U2Tc3Si5 (P4/mnc, No. 128) / r2SCAN / N(EF) with SOC: 0.71 per eV per atom
Ti6CTe (R-3m, No. 166) / r2SCAN / DOS at the Fermi level: 0.65 per eV per atom
Ca3PtAu (P21/c, No. 14) / r2SCAN / Pt–Pt nearest-neighbor distance: 2.85 Å / nearest-neighbour Ca–Pt distance: 2.88 Å / nearest-neighbour Ca–Au distance: 2.98 Å
Sr6AlMo3O14 (C2) / r2SCAN+U shifted to the HSE06 gap / zero-frequency electronic refractive index: 2.48 / electronic contribution to the dielectric constant: 6.14 / index of refraction n for 589 nm light: 1.89 / static electronic birefringence: 0.360 / optical anisotropy Δn (589 nm): 1.831 / lowest photon energy with direct absorption coefficient α_dir ≥ 1 μm⁻¹: 1.37 eV
BaAgCoF6 (P1, No. 1) / r2SCAN+U / formation energy from the elements: -2.65 eV atom⁻¹
BaAgAuSb2 (I-4m2) / r2SCAN+rVV10 / CIE L*: 75 / color coordinate a*: 1 / b* (CIELAB color): -2 / C*: 2
LiAsSeS (Pm, No. 6) / r2SCAN / V/N: 20.9 Å³/atom
NaCrF6 (P-1, No. 2) / r2SCAN+U shifted to the HSE06 gap / 589 nm refractive index for polarization 32° off the c-axis: 1.69 / RI at 589 nm (vibration direction 55° from a): 1.71 / index of refraction at 29° to the b-axis for a wavelength of 589 nm: 1.72
Li2LaTcN4 (Pmn21) / r2SCAN / La 5d orbital occupancy per atom: 1.4 / DOS-weighted average of E − E_VBM over occupied La 5d states: -2.56 eV / La 4f orbital occupancy per atom: 0.2 / DOS-weighted average of E − E_VBM over occupied La 4f states: -1.40 eV / Tc 4d orbital occupancy per atom: 4.5 / DOS-weighted average of E − E_VBM over occupied Tc 4d states: -4.28 eV
MgCdTeSe (Cc, No. 9) / r2SCAN+rVV10 / elastic tensor component C11: 69.2 GPa / elastic tensor component C12: 27.5 GPa / elastic tensor component C13: 40.4 GPa / elastic tensor component C22: 69.1 GPa / elastic tensor component C23: 40.3 GPa / elastic tensor component C33: 57.4 GPa
Ag3SiCl2F6 (C2/m, No. 12) / r2SCAN / ωp: 1.10 eV / √⟨v_F²⟩: 1.56 ×10⁵ m/s / interconnect figure of merit ρλ: 67.8 ×10⁻¹⁶ Ω m² / minimum plasma frequency: 0.73 eV / highest plasma frequency ωp in any direction: 1.48 eV / product of resistivity and electron mean free path along the most favourable axis: 40.2 ×10⁻¹⁶ Ω m²
SrSiN2 (Pna21) / r2SCAN / me*[010]: 1.9 m_0 / electron effective mass along [001]: 3.7 m_0 / electron effective mass along a: 4.7 m_0